DFT results

formula  case  method  E_vac − E_CBM [eV]
MoTe2  sheet  DFT (LDA)  3.91